{"formula": "gas-phase reaction MoOF4 + Si(OCH3)(OSiH3)3 → MoO(CH3O)F3 + SiF(OSiH3)3", "case": "second reactant: a molecular model of a methoxy group; surface modeled: silica", "xc": "ωB97X-D3(BJ)", "Mo–O internuclear separation for the new bond in the first-listed product [Å]": 1.83, "Mo–O Mayer bond order in the first product (new bond)": 1.08, "Hirshfeld charge q(Mo) in the first product [e]": 1.07, "new Si–F bond length in the second product [Å]": 1.58, "Mayer bond order between the newly bonded Si and F atoms in the second product": 1.22, "Hirshfeld charge of the reaction-site Si atom in the second product [e]": 0.63}
{"formula": "product complex of the gas-phase silylation MoO2(acac)2 + SiH4 → MoO2(SiH3)(acac) + Hacac", "case": "singlet; Hacac: acetylacetone (enol), acac: acetylacetonate", "xc": "ωB97X-D3(BJ)", "r_Mo–O (bond cleaved in the reaction) [Å]": 2.43, "Mo-O Mayer bond order (bond broken by the reaction)": 0.16, "r_H–Si (bond cleaved in the reaction) [Å]": 3.47, "H-Si Mayer bond order (bond broken by the reaction)": 0.00, "r(Mo–Si) for the bond made in the reaction [Å]": 2.56, "MBO of the Mo–Si bond that forms in the reaction": 0.94}
{"formula": "gaseous MoO2Cl(NEtMe)⁻", "case": "doublet, anion of: chloro(ethylmethylamido)dioxomolybdenum", "xc": "ωB97X-D3(BJ)", "center-to-ligand Mo-O separation [Å]": 1.713, "r(Mo-Cl) [Å]": 2.383, "r(Mo-N) [Å]": 1.992, "chlorine–molybdenum–nitrogen angle [°]": 96, "Cl-Mo-O bond angle (min.) [°]": 113, "widest Cl–Mo–O angle [°]": 114}
{"formula": "gas-phase reaction MoOCl4 + Si(OSiH3)3 → MoCl4 + Si(O)(OSiH3)3", "case": "second reactant: a molecular model of an E′ centre, which is a threefold Si with an unpaired electron; surface modeled: silica", "xc": "ωB97X-D3(BJ)", "reacting Mo-O bond length in reactant 1 [Å]": 1.63, "MBO of the reacting Mo–O bond in reactant 1": 2.14, "Hirshfeld charge of Mo in the first reactant [e]": 0.82}
{"formula": "gas-phase reaction MoH2Cp2 + HOSiH2OSiH2OH → MoH(OSiH2OSiH2OH)Cp2 + H2", "case": "second reactant: a molecular model of a pair of neighbouring silanols; surface modeled: silica", "xc": "ωB97X-D3(BJ)", "Mo–O internuclear separation for the new bond in the first-listed product [Å]": 2.07, "Mo–O Mayer bond order in the first product (new bond)": 0.56, "Hirshfeld charge q(Mo) in the first product [e]": 0.51, "interatomic distance for the second product's new H-H bond [Å]": 0.76, "Mayer bond order between the two newly bonded H atoms of the second product": 1.00}
{"formula": "gaseous MoO2MeCl", "case": "name: chloro(methyl)dioxomolybdenum", "xc": "ωB97X-D3(BJ)", "center-to-ligand Mo-O separation [Å]": 1.664, "r(Mo-C) [Å]": 2.091, "r(Mo-Cl) [Å]": 2.254, "carbon–molybdenum–chlorine angle [°]": 109, "carbon–molybdenum–oxygen angle [°]": 106, "chlorine–molybdenum–oxygen angle [°]": 113}
{"formula": "gas-phase reaction MoCl5 + B(OH)(OSiH3)2 → Mo(OB(OSiH3)2)Cl4 + HCl", "case": "second reactant: a molecular model of boron's hydroxyl; surface modeled: silica", "xc": "ωB97X-D3(BJ)", "Mo–O internuclear separation for the new bond in the first-listed product [Å]": 1.77, "Mo–O Mayer bond order in the first product (new bond)": 1.15, "Hirshfeld charge q(Mo) in the first product [e]": 0.74, "new H–Cl bond length in the second product [Å]": 1.28, "Mayer bond order between the newly bonded H and Cl atoms in the second product": 0.99}
{"formula": "gaseous Mo(O)MeCl⁻", "case": "doublet, anion of: chloro(methyl)oxomolybdenum", "xc": "ωB97X-D3(BJ)", "r(Mo-O) [Å]": 1.670, "r(Mo-C) [Å]": 2.164, "r(Mo-Cl) [Å]": 2.356, "carbon–molybdenum–chlorine angle [°]": 121, "carbon–molybdenum–oxygen angle [°]": 114, "chlorine–molybdenum–oxygen angle [°]": 125}
{"formula": "gaseous Mo(O2CH)2", "case": "name: bis(formato)molybdenum", "xc": "ωB97X-D3(BJ)", "center-to-ligand Mo-O separation [Å]": 2.167, "min ∠O-Mo-O [°]": 61, "largest oxygen–molybdenum–oxygen bond angle [°]": 180}
{"formula": "the gas-phase reaction MoCl5 + SiF(OH)(OSiH3)2 → Mo(OSiF(OSiH3)2)Cl4 + HCl", "case": "second reactant: a molecular model of a silanol beside a fluoride; surface modeled: silica", "xc": "ωB97X-D3(BJ)", "Mo–O internuclear separation for the new bond in the first-listed product [Å]": 1.77, "Mo–O Mayer bond order in the first product (new bond)": 1.12, "Hirshfeld charge q(Mo) in the first product [e]": 0.75, "new H–Cl bond length in the second product [Å]": 1.28, "Mayer bond order between the newly bonded H and Cl atoms in the second product": 0.99}
{"formula": "gaseous MoO2(NEt2)⁻", "case": "singlet, anion of: (diethylamido)dioxomolybdenum", "xc": "ωB97X-D3(BJ)", "center-to-ligand Mo-O separation [Å]": 1.719, "r(Mo-N) [Å]": 1.987, "nitrogen–molybdenum–oxygen angle [°]": 121, "O-Mo-O bond angle [°]": 118}
{"formula": "gaseous MoO2(Me-amd)⁺", "case": "singlet, cation of: (N,N'-dimethylacetamidinato)dioxomolybdenum", "xc": "ωB97X-D3(BJ)", "center-to-ligand Mo-O separation [Å]": 1.649, "center-to-ligand Mo-N separation [Å]": 2.005, "N-Mo-N bond angle [°]": 68, "N-Mo-O bond angle (min.) [°]": 119, "widest N–Mo–O angle [°]": 120, "O-Mo-O bond angle [°]": 107}
{"formula": "transition state of the gas-phase ligand exchange MoO2(acac)2 + AlH3 → MoH(O)2(acac) + AlH2(acac)", "case": "singlet path; acac: acetylacetonate", "xc": "ωB97X-D3(BJ)", "Mo-O distance (breaking bond) [Å]": 2.12, "bond order (Mayer) of the Mo–O bond undergoing cleavage": 0.85, "Al-H distance (breaking bond) [Å]": 1.97, "bond order (Mayer) of the Al–H bond undergoing cleavage": 0.20, "r(Mo–H) for the bond being formed [Å]": 1.73, "Mo–H Mayer bond order (forming bond)": 0.76}
{"formula": "the gas-phase protolysis Mo(CH2CHCH2)Cp(CO)2 + HCOOH → Mo(HCOO)Cp(CO)2 + CH3CHCH2", "xc": "ωB97X-D3(BJ)", "Mo–O internuclear separation for the new bond in the first-listed product [Å]": 2.19, "Mo–O Mayer bond order in the first product (new bond)": 0.95, "Hirshfeld charge q(Mo) in the first product [e]": 0.44, "new H–C bond length in the second product [Å]": 1.10, "Mayer bond order between the newly bonded H and C atoms in the second product": 0.96}
{"formula": "gaseous MoO(NMe2)", "case": "name: (dimethylamido)oxomolybdenum", "xc": "ωB97X-D3(BJ)", "r(Mo-O) [Å]": 1.676, "r(Mo-N) [Å]": 1.935, "nitrogen–molybdenum–oxygen angle [°]": 132}
{"formula": "gaseous Mo(OMe)", "case": "name: methoxomolybdenum", "xc": "ωB97X-D3(BJ)", "r(Mo-O) [Å]": 1.914}
{"formula": "intermediate in the aqueous cleavage of the Mo-O bond of MoO2(OH)-OMoO2OH (a cluster model of MoO3) by NH2OH (by its O)", "case": "3 further explicit waters, etchant at 1 mol/L, a path on which the metal first binds the new group; at this point: with the bond whole and a new group other than water on the metal", "xc": "B3LYP-D4/C-PCM", "distance between the central Mo and the leaving O [Å]": 1.878}
{"formula": "homogeneous gas reaction of MoOCl4 with CO yielding MoCl4 and CO2 by transfer of an oxygen atom", "xc": "ωB97X-D3(BJ)", "reacting Mo-O bond length in reactant 1 [Å]": 1.63, "MBO of the reacting Mo–O bond in reactant 1": 2.14, "Hirshfeld charge of Mo in the first reactant [e]": 0.82}
{"formula": "gaseous Mo(O)H⁻", "case": "quintet, anion of: hydridooxomolybdenum", "xc": "ωB97X-D3(BJ)", "remark": "a ground state's spin is unsure", "r(Mo-O) [Å]": 1.721, "r(Mo-H) [Å]": 1.800, "hydrogen–molybdenum–oxygen angle [°]": 120}
{"formula": "reaction of MoCl5 with CH3OH to form Mo(CH3O)Cl4 and HCl in the gas phase", "xc": "ωB97X-D3(BJ)", "Mo–O internuclear separation for the new bond in the first-listed product [Å]": 1.76, "Mo–O Mayer bond order in the first product (new bond)": 1.16, "Hirshfeld charge q(Mo) in the first product [e]": 0.72, "new H–Cl bond length in the second product [Å]": 1.28, "Mayer bond order between the newly bonded H and Cl atoms in the second product": 0.99}
{"formula": "the transition state of the gas-phase oxygen transfer MoO2Cl2 + CO → MoOCl2 + CO2", "case": "singlet path", "xc": "ωB97X-D3(BJ)", "Mo-O distance (breaking bond) [Å]": 1.80, "bond order (Mayer) of the Mo–O bond undergoing cleavage": 1.28, "r(C–O) for the bond being formed [Å]": 1.67, "C–O Mayer bond order (forming bond)": 0.44}
{"formula": "gaseous MoO(Me-amd)⁻", "case": "triplet, anion of: (N,N'-dimethylacetamidinato)oxomolybdenum", "xc": "ωB97X-D3(BJ)", "remark": "a ground state's spin is unsure", "r(Mo-O) [Å]": 1.714, "center-to-ligand Mo-N separation [Å]": 2.184, "N-Mo-N bond angle [°]": 61, "nitrogen–molybdenum–oxygen angle [°]": 139}
{"formula": "transition state of the gas-phase oxygen transfer MoO3 + CO → MoO2 + CO2", "case": "singlet PES", "xc": "ωB97X-D3(BJ)", "Mo-O distance (breaking bond) [Å]": 1.82, "bond order (Mayer) of the Mo–O bond undergoing cleavage": 1.18, "r(C–O) for the bond being formed [Å]": 1.64, "C–O Mayer bond order (forming bond)": 0.50}
{"formula": "homogeneous gas reaction of MoOF4 with CO yielding MoF4 and CO2 by transfer of an oxygen atom", "xc": "ωB97X-D3(BJ)", "reacting Mo-O bond length in reactant 1 [Å]": 1.63, "MBO of the reacting Mo–O bond in reactant 1": 2.07, "Hirshfeld charge of Mo in the first reactant [e]": 1.13}
{"formula": "gas-phase reaction MoCl5 + HOSiH2OSiH2OH → Mo(OSiH2OSiH2OH)Cl4 + HCl", "case": "second reactant: a molecular model of a pair of neighbouring silanols; surface modeled: silica", "xc": "ωB97X-D3(BJ)", "remark": "the new group bends back onto the metal, which a surface may not allow", "Mo–O internuclear separation for the new bond in the first-listed product [Å]": 1.81, "Mo–O Mayer bond order in the first product (new bond)": 1.10, "H–O internuclear separation for the new bond in the first-listed product [Å]": 0.97, "H–O Mayer bond order in the first product (new bond)": 0.91, "Hirshfeld charge q(Mo) in the first product [e]": 0.73}
{"formula": "the gas-phase oxygen transfer MoI4 + N2O → MoOI4 + N2", "xc": "ωB97X-D3(BJ)", "Mo–O internuclear separation for the new bond in the first-listed product [Å]": 1.63, "Mo–O Mayer bond order in the first product (new bond)": 2.17, "Hirshfeld charge q(Mo) in the first product [e]": 0.60}
{"formula": "gaseous MoOClBr⁻", "case": "doublet, anion of: bromochlorooxomolybdenum", "xc": "ωB97X-D3(BJ)", "r(Mo-O) [Å]": 1.657, "r(Mo-Cl) [Å]": 2.341, "r(Mo-Br) [Å]": 2.484, "bromine–molybdenum–chlorine angle [°]": 123, "bromine–molybdenum–oxygen angle [°]": 118, "chlorine–molybdenum–oxygen angle [°]": 120}
{"formula": "gaseous MoOBr4", "xc": "PBE0-D3(BJ)", "d(Mo-O), centre to ligand [Å]": 1.633, "d(Mo-Br), centre to ligand [Å]": 2.439, "IAO atomic charge at the Mo centre [e]": 1.30, "q_Bader(Mo), central atom [e]": 2.18}
{"formula": "gaseous [MoOF4]2", "xc": "PBE0-D3(BJ)", "d(Mo-O), centre to ligand [Å]": 1.633, "d_min(Mo-F), central atom to ligand [Å]": 1.827, "max. Mo-F bond length (central atom to ligand) [Å]": 2.411, "IAO atomic charge at the Mo centre [e]": 2.15, "q_Bader(Mo), central atom [e]": 3.07, "intramolecular distance between the two central atoms [Å]": 3.574}
{"formula": "the second intermediate in the aqueous cleavage of the Mo-O bond of MoO2(OH)-OMoO2OH (a cluster model of MoO3) by two HF", "case": "3 further explicit waters, etchant at 1 mol/L, its parts already together, a path on which the metal first binds the new group; at this point: with the bond whole and a new group other than water on the metal", "xc": "B3LYP-D4/C-PCM", "distance between the central Mo and the leaving O [Å]": 1.983}
{"formula": "reactant complex of the gas-phase oxygen transfer MoO3 + CO → MoO2 + CO2", "case": "spin-zero state", "xc": "ωB97X-D3(BJ)", "r_Mo–O (bond cleaved in the reaction) [Å]": 1.70, "Mo-O Mayer bond order (bond broken by the reaction)": 1.84, "r(C–O) for the bond made in the reaction [Å]": 3.12, "MBO of the C–O bond that forms in the reaction": 0.00}
{"formula": "reaction of MoOCl4 with HCOOH to form MoO(HCOO)Cl3 and HCl in the gas phase", "xc": "ωB97X-D3(BJ)", "Mo–O internuclear separation for the new bond in the first-listed product [Å]": 2.04, "Mo–O Mayer bond order in the first product (new bond)": 1.02, "Hirshfeld charge q(Mo) in the first product [e]": 0.86, "new H–Cl bond length in the second product [Å]": 1.28, "Mayer bond order between the newly bonded H and Cl atoms in the second product": 0.99}